Computed values

Formula; Case; Functional; Remark; Result
Cu2O(100) with 5.6 bridging OH per nm² (a model of copper's native oxide), carrying the product of O-H* + Mo(NtBu)2(NMe2)2 → O-Mo(NtBu)2(NMe2)* + HNMe2; reaction Mo(NtBu)2(NMe2)* + H2 → MoH(NtBu)2* + HNMe2, 1.43 nm² cell; HSE06-D3(BJ)//r2SCAN+rVV10; not checked against measurements; "ΔE_rxn (separated reactants → adsorbed products) -0.14 eV; reaction energy from the separated reactants to the separated products 0.76 eV; desorption energy E_des of the gas-phase product 0.90 eV"
amorphous Ta2O5 with 4.7 OH per nm²; "reaction [C4H10O3P]* + Ru(tmm)(CO)3 → [C4H10O3P]Ru(tmm)(CO)2* + CO (Ru(tmm)(CO)3 = tricarbonyl(trimethylenemethane)ruthenium) at a full inhibitor layer of butylphosphonic acid (bound by BuPO3H2 + OH* → PC4H10O3* + H2O; 4.7 per nm²), 1.27 nm² cell"; rev-vdW-DF2//r2SCAN+rVV10; "not checked against measurements; one patch of a glass that a learned potential made; the slab has a lower form"; ΔE_rxn (separated reactants → adsorbed products) 2.42 eV
native cobalt oxide, modelled as wurtzite CoO(0001) with 5.7 bridging OH/nm²; "reaction O-H* + Hf(NMe2)4 → O-Hf(NMe2)3* + HNMe2 (Hf(NMe2)4 = tetrakis(dimethylamido)hafnium) at a full inhibitor layer of (dimethylamino)trimethylsilane (bound by SiMe3(NMe2) + H* → SiC3H9* + C2H7N; 2.8 per nm²), cell footprint 1.40 nm²"; optB88-vdW//r2SCAN+rVV10; "not checked against measurements; a product has no bond to the surface, and might desorb; a surface atom is drawn up, over an unknown barrier; this method nearly closes the oxide's gap"; "ΔE_rxn (separated reactants → adsorbed products) 0.29 eV; reaction energy from the separated reactants to the separated products 1.10 eV"
bare copper(111); "reaction [C8H18O3P]* + HfCl4 → Cl* + [C8H18O3P]HfCl3* at a full inhibitor layer of octylphosphonic acid (bound by OctPO3H2 → PC8H18O3* + ½ H2; 5.4 per nm²), cell footprint 1.48 nm²"; r2SCAN+rVV10; not checked against measurements; ΔE_rxn (separated reactants → adsorbed products) 0.88 eV
amorphous SiO2 with 4.1×10¹⁴ OH/cm²; "reaction [C2H3O2]* + RuCpEt(CO)2 → [C2H3O2]Ru(C5H5)Et(CO)* + CO (RuCpEt(CO)2 = dicarbonyl(cyclopentadienyl)(ethyl)ruthenium) at a full inhibitor layer of acetic acid (bound by AcOH + OH* → C2H3O2* + H2O; 3.4 per nm²), cell footprint 1.45 nm²"; r2SCAN+rVV10; "not checked against measurements; one patch of a glass that a learned potential made; the slab has a lower form"; "ΔE_rxn (separated reactants → adsorbed products) 1.07 eV; reaction energy from the separated reactants to the separated products 1.28 eV"
bare tungsten(110); "reaction [C2H5O]* + MoF6 → F* + [C2H5O]MoF5* at a full inhibitor layer of ethanol (bound by EtOH → C2H5O* + ½ H2; 6.7 per nm²), less one molecule per cell,, cell footprint 1.48 nm²"; optB88-vdW//r2SCAN+rVV10; "not checked against measurements; other bonds change too; the reference layer relaxed to a lower form"; "ΔE_rxn (separated reactants → adsorbed products) -2.51 eV; reaction energy from the separated reactants to the separated products -0.37 eV"
OH-terminated a-MoO3 (4.1 OH/nm²) as a model for molybdenum native oxide; "reaction Ru(tmm)(CO)3 → Ru(tmm)(CO)2* + CO (Ru(tmm)(CO)3 = tricarbonyl(trimethylenemethane)ruthenium) at a full inhibitor layer of butylphosphonic acid (bound by BuPO3H2 + OH* → PC4H10O3* + H2O; 3.4 per nm²), less one molecule per cell,, cell footprint 1.46 nm²"; optB88-vdW//r2SCAN+rVV10; "not checked against measurements; a structure isn't fully relaxed; one patch of a glass that a learned potential made; the reference layer relaxed to a lower form"; reaction energy from the separated reactants to the separated products 1.29 eV
amorphous WO3 with 4.1 × 10¹⁴ OH/cm² (model of W native oxide); "reaction Mo(PhEt)2 → C16H19Mo* + H* (by C-H scission; Mo(PhEt)2 = bis(ethylbenzene)molybdenum), cell footprint 1.46 nm²"; rev-vdW-DF2//r2SCAN+rVV10; "not checked against measurements; one patch of a glass that a learned potential made"; ΔE_rxn (separated reactants → adsorbed products) -0.21 eV